{"formula": "non-crystalline TiSi2O6", "case": "one NH3 molecule", "xc": "transition-state theory on rev-vdW-DF2 on r2SCAN+rVV10 geometries", "remark": "not checked against measurements; a learned potential made the glass; may hold only below about 10^-7 Pa; uncertain by an order of magnitude or more; a real film may be far more permeable; in some cells one of the path's saddles is unconfirmed, so the barrier may be too low, or a lower path may be missing, or counted from a lower form of the glass", "log10 of the permeability in mol/(m s Pa) (dilute gas, 25 °C, median over 5 cells)": -25.1}
{"formula": "non-crystalline GeSe2", "case": "one Ne atom, at one cell's bottleneck, centred 2.62 Å from the nearest atom of the undisturbed glass, closest contact Ne to Se 2.84 Å", "xc": "transition-state theory on r2SCAN+rVV10", "remark": "not checked against measurements; a learned potential made the glass; uncertain by an order of magnitude or more; a real film may be far more permeable", "log10 of the permeability in mol/(m s Pa) (that cell's, dilute gas, 25 °C)": -19.3, "log10 of the permeability in mol/(m s Pa) (that cell's, dilute gas, 200 °C)": -17.2, "log10 of the permeability in mol/(m s Pa) (that cell's, dilute gas, 400 °C)": -16.1}
{"formula": "non-crystalline Y2Si2O7", "case": "one H2 molecule", "xc": "transition-state theory on PBE0-D3(BJ) on r2SCAN+rVV10 geometries", "remark": "not checked against measurements; a learned potential made the glass; uncertain by an order of magnitude or more; a real film may be far more permeable; in some cells a lower path may be missing", "log10 of the permeability in mol/(m s Pa) (dilute gas, 25 °C, median over 5 cells)": -37.4, "log10 of the permeability in mol/(m s Pa) (dilute gas, 200 °C, median over 5 cells)": -28.7, "log10 of the permeability in mol/(m s Pa) (dilute gas, 400 °C, median over 5 cells)": -24.1, "log10 of the permeability in mol/(m s Pa) (dilute gas, 900 °C, median over 5 cells)": -19.4}
{"formula": "non-crystalline La2Si2O7", "case": "one Kr atom", "xc": "transition-state theory on r2SCAN on r2SCAN+rVV10 geometries", "remark": "not checked against measurements; a learned potential made the glass; uncertain by an order of magnitude or more; a real film may be far more permeable; in some cells a lower path may be missing, or the top is approximate, as no saddle converged, or what the saddle joins is unconfirmed, or one of the path's saddles is unconfirmed, so the barrier may be too low, or the energy may include a settling of the glass, or the gas only turns or shifts at the saddle", "log10 of the permeability in mol/(m s Pa) (dilute gas, 25 °C, median over 5 cells)": -77.8, "log10 of the permeability in mol/(m s Pa) (dilute gas, 200 °C, median over 5 cells)": -54.4, "log10 of the permeability in mol/(m s Pa) (dilute gas, 400 °C, median over 5 cells)": -42.5, "log10 of the permeability in mol/(m s Pa) (dilute gas, 900 °C, median over 5 cells)": -30.5}
{"formula": "non-crystalline As2Se3", "case": "one CO molecule, at one cell's bottleneck, centred 1.31 Å from the nearest atom of the undisturbed glass, closest contact O to As 2.96 Å", "xc": "transition-state theory on r2SCAN+rVV10", "remark": "not checked against measurements; a learned potential made the glass; a lower path may be missing; uncertain by an order of magnitude or more; a real film may be far more permeable", "log10 of the permeability in mol/(m s Pa) (that cell's, dilute gas, 25 °C)": -30.2, "log10 of the permeability in mol/(m s Pa) (that cell's, dilute gas, 200 °C)": -24.7, "log10 of the permeability in mol/(m s Pa) (that cell's, dilute gas, 400 °C)": -21.9}